DFT results

An ordered monolayer of the carboxylic acid C9H18O2 (R-COOH → RCOO* + ½ H2, R = octyl) on unmodified aluminum (111) (3.63 molecules per nm², 1 per cell) was studied in rev-vdW-DF2 (remark: this kind of calculation missed its lab check), where its coating thickness t (highest atom of the surface before coating to highest atom of the monolayer, H ignored) equals 9.2 Å.
An ordered monolayer of the thiol C11H22S (R-SH → RS* + ½ H2, R = undec-10-enyl) on unmodified silver (111) (3.97 molecules per nm², 2 per cell) was studied in rev-vdW-DF2 (remark: this kind of calculation missed its lab check; without the metal adatoms that real thiolates bind), where its coating thickness t (highest atom of the surface before coating to highest atom of the monolayer, H ignored) equals 12.0 Å.
An ordered monolayer of the carboxylic acid C12H24O2 (R-COOH → RCOO* + H*, R = undecyl, H* on a surface anion) on pristine m-ZrO$_2$(-111) (2.25 molecules per nm², 1 per cell) was studied in rev-vdW-DF2 (remark: this kind of calculation missed its lab check), where its coating thickness t (highest atom of the surface before coating to highest atom of the monolayer, H ignored) equals 7.6 Å.
An ordered monolayer of the thiol C10H5F17S (R-SH → RS* + ½ H2, R = 1H,1H,2H,2H-perfluorodecyl) on unmodified nickel (111) (3.21 molecules per nm², 1 per cell) was studied in rev-vdW-DF2 (remark: this kind of calculation missed its lab check), where its coating thickness t (highest atom of the surface before coating to highest atom of the monolayer, H ignored) equals 12.3 Å.
An ordered monolayer of the phosphonic acid C6H6F9O3P (R-PO(OH)2 → RPO3H* + H*, R = 1H,1H,2H,2H-perfluorohexyl, H* on a surface anion) on uncovered (110) surface of SnO$_2$ with the rutile structure (3.11 molecules per nm², 2 per cell) was studied in rev-vdW-DF2 (remark: this kind of calculation missed its lab check; sensitive to the slab's thickness; a proton has passed between the heads, so the equation gives their average form), where its coating thickness t (highest atom of the surface before coating to highest atom of the monolayer, H ignored) equals 8.3 Å.
An ordered monolayer of the sulfonic acid C18H38O3S (R-SO3H → RSO3* + ½ H2, R = octadecyl) on unmodified iridium (111) (3.93 molecules per nm², 1 per cell) was studied in rev-vdW-DF2 (remark: this kind of calculation missed its lab check), where its coating thickness t (highest atom of the surface before coating to highest atom of the monolayer, H ignored) equals 19.1 Å.
Within rev-vdW-DF2, an ordered monolayer of the thiol C10H5F17S (R-SH → RS* + H*, R = 1H,1H,2H,2H-perfluorodecyl, H* on a surface anion) on bare (1-102) surface of α-Al$_2$O$_3$ (3.08 molecules per nm², 3 per cell) (remark: this kind of calculation missed its lab check) is found to have a coating thickness t (highest atom of the surface before coating to highest atom of the monolayer, H ignored) of 12.8 Å.
An ordered monolayer of the phosphonic acid C11H25O4P (R-PO(OH)2 → RPO3H* + ½ H2, R = 11-hydroxyundecyl) on unmodified tantalum (110) (3.72 molecules per nm², 2 per cell) was studied in rev-vdW-DF2 (remark: this kind of calculation missed its lab check), where its coating thickness t (highest atom of the surface before coating to highest atom of the monolayer, H ignored) equals 13.0 Å.
Within rev-vdW-DF2, an ordered monolayer of the amine C12H27N (R-NH2 → RNH2*, R = dodecyl) on bare hexagonal La2O3(0001) (4.99 molecules per nm², 2 per cell) (remark: this kind of calculation missed its lab check) is found to have a coating thickness t (highest atom of the surface before coating to highest atom of the monolayer, H ignored) of 13.7 Å.
Within rev-vdW-DF2, an ordered monolayer of the amine C18H39N (R-NH2 → RNH2*, R = octadecyl) on bare WC(0001), ending in W (5.47 molecules per nm², 2 per cell) (remark: this kind of calculation missed its lab check) is found to have a coating thickness t (highest atom of the surface before coating to highest atom of the monolayer, H ignored) of 24.5 Å.
An ordered monolayer of the carboxylic acid C12H25NO2 (R-COOH → RCOO* + H*, R = 11-aminoundecyl, H* on a surface anion) on clean (10-10) facet of GaN (3.04 molecules per nm², 1 per cell) was studied in rev-vdW-DF2 (remark: this kind of calculation missed its lab check), where its coating thickness t (highest atom of the surface before coating to highest atom of the monolayer, H ignored) equals 10.3 Å.
Within rev-vdW-DF2, an ordered monolayer of the phosphonic acid C11H25O3P (R-PO(OH)2 → RPO3H* + ½ H2, R = undecyl) on bare Pt(111) (5 molecules per nm², 1 per cell) (remark: this kind of calculation missed its lab check; includes a rearrangement of the surface) is found to have a coating thickness t (highest atom of the surface before coating to highest atom of the monolayer, H ignored) of 15.3 Å.
Within rev-vdW-DF2, an ordered monolayer of the carboxylic acid C12H24O2 (R-COOH → RCOO* + ½ H2, R = undecyl) on bare Au(111) (4.58 molecules per nm², 1 per cell) (remark: this kind of calculation missed its lab check; without the herringbone reconstruction) is found to have a coating thickness t (highest atom of the surface before coating to highest atom of the monolayer, H ignored) of 14.4 Å.
An ordered monolayer of the amine C8H19N (R-NH2 → RNH2*, R = octyl) on bare θ-TaN(0001), Ta termination (4.48 molecules per nm², 1 per cell) was studied in rev-vdW-DF2 (remark: this kind of calculation missed its lab check), where its coating thickness t (highest atom of the surface before coating to highest atom of the monolayer, H ignored) equals 10.8 Å.
Within rev-vdW-DF2, an ordered monolayer of the amine C8H19N (R-NH2 → RNH2*, R = octyl) on clean (110) facet of RuAl (5.32 molecules per nm², 2 per cell) (remark: this kind of calculation missed its lab check; r2SCAN+rVV10's magnetism here may be an artefact) is found to have a coating thickness t (highest atom of the surface before coating to highest atom of the monolayer, H ignored) of 11.8 Å.
An ordered monolayer of C6H6O (R-OH → RO* + H*, R = phenyl, H* on a surface anion) on clean (100) facet of MgO (3.25 molecules per nm², 2 per cell) was studied in rev-vdW-DF2 (remark: this kind of calculation missed its lab check; protons moved, so the layer isn't quite the equation's product), where its coating thickness t (highest atom of the surface before coating to highest atom of the monolayer, H ignored) equals 4.4 Å.
An ordered monolayer of the phosphonic acid C12H24F3O3P (R-PO(OH)2 → RPO3H* + H*, R = 12,12,12-trifluorododecyl, H* on a surface anion) on bare rutile TiO2(110) (3.49 molecules per nm², 2 per cell) was studied in rev-vdW-DF2 (remark: this kind of calculation missed its lab check; sensitive to the slab's thickness; protons moved, so the layer isn't quite the equation's product), where its coating thickness t (highest atom of the surface before coating to highest atom of the monolayer, H ignored) equals 13.0 Å.
An ordered monolayer of the carboxylic acid C5H10O2 (R-COOH → RCOO* + H*, R = butyl, H* on a surface anion) on clean (110) facet of RuO$_2$ (3.4 molecules per nm², 2 per cell) was studied in rev-vdW-DF2 (remark: this kind of calculation missed its lab check; r2SCAN+rVV10's magnetism here may be an artefact; without spin, though the layer may be magnetic), where its coating thickness t (highest atom of the surface before coating to highest atom of the monolayer, H ignored) equals 3.9 Å.
An ordered monolayer of the amine C10H6F17N (R-NH2 → RNH2*, R = 1H,1H,2H,2H-perfluorodecyl) on bare tetragonal SrTiO3(001), TiO2-ended (2.2 molecules per nm², 2 per cell) was studied in rev-vdW-DF2 (remark: this kind of calculation missed its lab check), where its coating thickness t (highest atom of the surface before coating to highest atom of the monolayer, H ignored) equals 9.9 Å.
An ordered monolayer of the carboxylic acid C11H5F17O2 (R-COOH → RCOO* + ½ H2, R = 1H,1H,2H,2H-perfluorodecyl) on unmodified rhenium (0001) (3.05 molecules per nm², 1 per cell) was studied in rev-vdW-DF2 (remark: this kind of calculation missed its lab check), where its coating thickness t (highest atom of the surface before coating to highest atom of the monolayer, H ignored) equals 13.1 Å.
An ordered monolayer of the carboxylic acid C9H18O2 (R-COOH → RCOO* + ½ H2, R = octyl) on unmodified titanium (0001) (4.49 molecules per nm², 1 per cell) was studied in rev-vdW-DF2 (remark: this kind of calculation missed its lab check; r2SCAN+rVV10's magnetism here may be an artefact; a carboxylate has bent over, and binds through its carbon too; without spin, though the layer may be magnetic), where its coating thickness t (highest atom of the surface before coating to highest atom of the monolayer, H ignored) equals 9.8 Å.
An ordered monolayer of the aminosilane C10H16F9NSi (O-H* + R-SiMe2(NMe2) → O-SiMe2R* + HNMe2, R = 1H,1H,2H,2H-perfluorohexyl) on 4H-SiC(0001), with one OH on each top Si atom (3.05 molecules per nm², 1 per cell) was studied in rev-vdW-DF2 (remark: this kind of calculation missed its lab check; on the hexagonally stacked one of this polytype's two terraces), where its coating thickness t (highest atom of the surface before coating to highest atom of the monolayer, H ignored) equals 9.8 Å.
Within rev-vdW-DF2, an ordered monolayer of the carboxylic acid C12H22O2 (R-COOH → RCOO* + H*, R = undec-10-enyl, H* on a surface anion) on clean wurtzite ZnO(10-10) (4.47 molecules per nm², 3 per cell) (remark: this kind of calculation missed its lab check) is found to have a coating thickness t (highest atom of the surface before coating to highest atom of the monolayer, H ignored) of 14.0 Å.
An ordered monolayer of the phosphonic acid C11H26NO3P (R-PO(OH)2 → RPO3H* + ½ H2, R = 11-aminoundecyl) on unmodified rhodium (111) (3.22 molecules per nm², 1 per cell) was studied in rev-vdW-DF2 (remark: this kind of calculation missed its lab check), where its coating thickness t (highest atom of the surface before coating to highest atom of the monolayer, H ignored) equals 12.1 Å.
An ordered monolayer of the alcohol C10H5F17O (R-OH → RO* + ½ H2, R = 1H,1H,2H,2H-perfluorodecyl) on unmodified tungsten (110) (2.36 molecules per nm², 1 per cell) was studied in rev-vdW-DF2 (remark: this kind of calculation missed its lab check), where its coating thickness t (highest atom of the surface before coating to highest atom of the monolayer, H ignored) equals 10.4 Å.
Within rev-vdW-DF2, an ordered monolayer of the carboxylic acid C13H26O2 (R-COOH → RCOO* + ½ H2, R = dodecyl) on bare CoSi2(111), ending in a Si-Co-Si trilayer (3.28 molecules per nm², 2 per cell) (remark: this kind of calculation missed its lab check) is found to have a coating thickness t (highest atom of the surface before coating to highest atom of the monolayer, H ignored) of 11.5 Å.
An ordered monolayer of the thiol C4H10S (R-SH → RS* + H*, R = butyl, H* on a surface anion) on bare β-Ga2O3(010) (2.91 molecules per nm², 2 per cell) was studied in rev-vdW-DF2 (remark: this kind of calculation missed its lab check), where its coating thickness t (highest atom of the surface before coating to highest atom of the monolayer, H ignored) equals 4.9 Å.
An ordered monolayer of the carboxylic acid C13H23F3O2 (R-COOH → RCOO* + H*, R = 12,12,12-trifluorododecyl, H* on a surface anion) on pristine m-HfO$_2$(001) (2.53 molecules per nm², 2 per cell) was studied in rev-vdW-DF2 (remark: this kind of calculation missed its lab check; includes a rearrangement of the surface), where its coating thickness t (highest atom of the surface before coating to highest atom of the monolayer, H ignored) equals 10.6 Å.
An ordered monolayer of the aminosilane C14H16F17NSi (O-H* + R-SiMe2(NMe2) → O-SiMe2R* + HNMe2, R = 1H,1H,2H,2H-perfluorodecyl) on Si(111), with one OH on each top Si atom (2.61 molecules per nm², 1 per cell) was studied in rev-vdW-DF2 (remark: this kind of calculation missed its lab check), where its coating thickness t (highest atom of the surface before coating to highest atom of the monolayer, H ignored) equals 13.1 Å.